Computed values

Compound & System & Method & Remark & Result \\
\hline
interstitially incorporated Ga in amorphous Cu$_{50}$Zr$_{50}$ & inserted into the largest voids, then relaxed, average over sites & RPBE on r2SCAN geometries & the same calculation in r2SCAN missed its lab check; a learned potential made the glass; other atoms move most in some hops; single hops understate the barrier to diffusion & lowest single-hop migration barrier 0.74 eV \\
interstitially incorporated Nb in amorphous WSi$_{2}$ & inserted into the largest voids, then relaxed, average over sites & r2SCAN meta-GGA & this method missed its lab check; a learned potential made the glass; some hops end in hardly any well; other atoms move most in some hops; single hops understate the barrier to diffusion & lowest single-hop migration barrier 1.52 eV; solution energy at the saddle point of the lowest-barrier hop, relative to bulk Nb 0.72 eV \\
an extra Ga atom in amorphous Ni50Zr50 & relaxed from the largest voids, mean over sites & PBEsol on r2SCAN geometries & the same calculation in r2SCAN missed its lab check; a learned potential made the glass; single hops understate the barrier to diffusion & lowest single-hop migration barrier 0.77 eV \\
interstitially incorporated La in amorphous Ta$_{39}$Al$_{14}$N$_{47}$ & inserted into the largest voids, then relaxed, average over sites & r2SCAN meta-GGA & this method missed its lab check; a learned potential made the glass; other atoms move most in some hops; single hops understate the barrier to diffusion & lowest single-hop migration barrier 2.41 eV; solution energy at the saddle point of the lowest-barrier hop, relative to bulk La 2.77 eV \\
interstitially incorporated P in amorphous ZrB$_{2}$ & inserted into the largest voids, then relaxed, average over sites & r2SCAN meta-GGA & this method missed its lab check; a learned potential made the glass; other atoms move most in some hops; single hops understate the barrier to diffusion & lowest single-hop migration barrier 1.32 eV; solution energy at the saddle point of the lowest-barrier hop, relative to bulk P 1.35 eV \\
interstitially incorporated Pd in amorphous ZrB$_{2}$ & inserted into the largest voids, then relaxed, average over sites & RPBE on r2SCAN geometries & the same calculation in r2SCAN missed its lab check; a learned potential made the glass; single hops understate the barrier to diffusion & lowest single-hop migration barrier 2.03 eV; solution energy at the saddle point of the lowest-barrier hop, relative to bulk Pd 1.67 eV \\
interstitially incorporated P in amorphous WSi$_{2}$ & inserted into the largest voids, then relaxed, average over sites & RPBE on r2SCAN geometries & the same calculation in r2SCAN missed its lab check; a learned potential made the glass; single hops understate the barrier to diffusion & lowest single-hop migration barrier 1.03 eV; solution energy at the saddle point of the lowest-barrier hop, relative to bulk P 1.25 eV \\
interstitially incorporated Sb in amorphous Ru$_{50}$Zr$_{50}$ & inserted into the largest voids, then relaxed, average over sites & RPBE on r2SCAN geometries & the same calculation in r2SCAN missed its lab check; a learned potential made the glass; single hops understate the barrier to diffusion & lowest single-hop migration barrier 1.13 eV \\
interstitially incorporated P in amorphous MoN & inserted into the largest voids, then relaxed, average over sites & RPBE on r2SCAN geometries & the same calculation in r2SCAN missed its lab check; a learned potential made the glass; single hops understate the barrier to diffusion & lowest single-hop migration barrier 1.51 eV; solution energy at the saddle point of the lowest-barrier hop, relative to bulk P 2.03 eV \\
interstitially incorporated Bi in amorphous Ta$_{4}$N & inserted into the largest voids, then relaxed, average over sites & PBEsol on r2SCAN geometries & the same calculation in r2SCAN missed its lab check; a learned potential made the glass; single hops understate the barrier to diffusion & lowest single-hop migration barrier 2.42 eV; solution energy at the saddle point of the lowest-barrier hop, relative to bulk Bi 3.44 eV \\
interstitially incorporated B in amorphous Ti$_{47}$N$_{33}$O$_{20}$ & inserted into the largest voids, then relaxed, average over sites & r2SCAN meta-GGA & this method missed its lab check; a learned potential made the glass; some hops don't start from their lowest state; single hops understate the barrier to diffusion & lowest single-hop migration barrier 1.15 eV; solution energy at the saddle point of the lowest-barrier hop, relative to bulk B 1.96 eV \\
interstitially incorporated Re in amorphous TiB$_{2}$ & inserted into the largest voids, then relaxed, average over sites & r2SCAN meta-GGA & this method missed its lab check; a learned potential made the glass; the glass settled further at some sites; single hops understate the barrier to diffusion & lowest single-hop migration barrier 2.33 eV; solution energy at the saddle point of the lowest-barrier hop, relative to bulk Re 1.95 eV \\